Q: What does RPBE give for 6-atom Pd cluster on the Cu(100) surface (minimum-energy configuration found, non-reacted with the surface) (remark: the same calculation in r2SCAN+rVV10 missed its lab check; a larger cell may hold a lower, longer shape; this method wrongly makes the bulk metal magnetic)?
A: The energy per atom relative to the bulk metal is 0.03 eV.

Task: estimate the DFT (r2SCAN) result for P on O's site in monoclinic HfO2 [P21/c] (on the O site with 3 Hf neighbours at a mean 2.08 Å, net spin 1 μB at charge 0 and 0 μB at charge -1) (remark: one charge is never the lowest (negative U); this method missed its lab check).
Answer: charge-state transition level (0/-1) referenced to the VBM 2.55 eV and charge-state transition level (0/-1) under the CBM 2.04 eV

Q: What does r²SCAN ΔSCF give for interstitial Zn in zinc-blende SiGe [F-43m] (an ordered alloy, charge +2, atom: Si with 4 Ge at 2.41 to 2.47 Å and 1 Zn at 2.50 Å, 2.5 Å from the defect) (remark: such values missed their lab check; one k-point can split like atoms by about 0.3 eV; the frozen core may make Si's shifts 10 to 20% too large; less sure, as charge may have moved towards the hole)?
A: The E_B(Si 2p) − E_B(Si 2p, perfect crystal) is 0.78 eV and the screening contribution to the Si 2p binding-energy shift with respect to the pristine crystal is -0.06 eV.

Task: estimate the ωB97M-V//PBE0-D3(BJ) result for the gas-phase reaction Al(CH2CHCH2)(CH3)2 → Al(CH2CHCH)(CH3) + CH4 (remark: not checked against measurements).
Answer: ΔH_298K of reaction 87.7 kJ/mol

Q: What does PBEsol ΔSCF on r²SCAN+rVV10 geometries give for a C atom (in CH3; bonded to 3 H, and to Si of the surface) of reacted AlMe3 (split into C2H6AlCl (with Cl from the slab, with no bond to the surface) and CH3 (on Si)) on Cl-capped Si(111) with Cl bonded 1:1 to the top-layer Si atoms (adsorption density 0.87 nm⁻²) (remark: its lab check passed, but had no case like this; other products may be lower)?
A: The binding energy E_b of the carbon 1s level with respect to the vacuum level of the surface without adsorbates (calibrated to one measured line) is 289.16 eV.

Task: estimate the r²SCAN with semicore states result for the 28 In atoms in amorphous In-Ga-Zn oxide (In:Ga:Zn = 2:2:1) (defect-free, quenched sample 3) (remark: such values missed their lab check, which had only other elements; a learned potential made the glass).
Answer: mean absolute C_Q(¹¹⁵In) (all sites) 218 MHz, average magnitude of C_Q(¹¹⁵In) for the 6 In atoms bonded to 5 O 246 MHz and average magnitude of C_Q(¹¹⁵In) for the 21 In atoms bonded to 6 O 202 MHz

Q: What does PW6B95-D3(BJ)//ωB97X-D3(BJ) give for the reactant complex of the gas-phase reaction Al(CH3CH(CH3)O)(CH3)2 + cyclo[OSiH2OSiH2OSiH2] → Al(OSiH2OSiH2OSiH2CH3)(CH3CH(CH3)O)(CH3) (singlet; second reactant: a molecular model of a siloxane ring of three Si; surface modeled: silica) (remark: not checked against measurements)?
A: The H_rel (298 K, separated reactants as zero) is -98.0 kJ/mol.

Task: estimate the DFT (r2SCAN) result for an In atom (with a share of the trapped electrons; neighbours O at 2.16, 2.16, 2.21 and 2.29 Å; nearest metal Zn at 2.79 Å; 1.71 Å from the defect) at an O vacancy (charge 0; the missing O was bonded to 1 In and 3 Zn; nearest metals Zn at 1.6 Å, In at 1.7 Å, Zn at 1.8 Å, Zn at 2.8 Å and Zn at 3.3 Å) in amorphous InGaZnO4 (remark: not checked against measurements; a learned potential made the glass; includes a lasting rearrangement of the glass; with the core hole its sign may differ).
Answer: initial-state In 1s core-level binding energy shift relative to the In average in the defect-free film 0.10 eV and initial-state In 1s core-level binding energy shift relative to the same atom in the defect-free structure 0.17 eV

Q: What does scalar-relativistic CCSD(T) give for an isolated Cu⁰–Nb⁰ atom pair (lowest state found, classical two-body scattering using the repulsive portion of V(R), COM collision energy) (remark: not checked against measurements; less sure, as one determinant describes the pair poorly)?
A: The momentum-transfer cross section at 100 eV is 3.85 Å², the momentum-transfer cross section at 300 eV is 2.43 Å², the momentum-transfer cross section at 1000 eV is 1.38 Å² and the momentum-transfer cross section at 3000 eV is 0.742 Å².

Task: estimate the RPA@PBEsol//r²SCAN+rVV10 result for HCl on fluorinated anatase TiO2(101) (5.2 terminal and 5.2 bridging F per nm²) (coverage 0.86 × 10¹⁴ cm⁻², molecular state) (remark: not checked against measurements).
Answer: E_slab+ads − E_slab − E_ads,free -0.15 eV

Q: What does transition-state theory on r²SCAN+rVV10 (no better than guessing on published processes) give for the initial uptake of (tert-butylimido)tris(dimethylamido)tantalum with no inhibitor on clean W(110) vs. amorphous SiO2 with 4.1 OH/nm² (p_precursor = 10 Pa) (remark: this method missed its lab check on sticking probabilities; first steps on ideal surfaces, not a film's selectivity; one patch of a glass that a learned potential made; the slab has a lower form; this approach missed its lab check on selectivity; uptake on W(110) may be too high)?
A: The log10 of the relative uptake rate on W(110) versus SiO2 at 150 °C is 0.0, the log10 of the relative uptake rate on W(110) versus SiO2 at 250 °C is 0.0 and the log10 of the relative uptake rate on W(110) versus SiO2 at 350 °C is 0.1.

Task: estimate the scalar-relativistic CCSD(T) result for an isolated pair of neutral Ar atoms (lowest electronic state found, relative to the separate atoms) (remark: the same calculation in r2SCAN missed its lab check on noble gases' repulsion below 80 eV).
Answer: potential energy of interaction with the atoms 1.2 Å apart 47.06 eV, potential energy of interaction with the atoms 1.3 Å apart 36.14 eV, potential energy of interaction with the atoms 1.4 Å apart 27.98 eV, potential energy of interaction with the atoms 1.5 Å apart 21.25 eV, potential energy of interaction with the atoms 1.6 Å apart 15.93 eV and potential energy of interaction with the atoms 1.8 Å apart 8.671 eV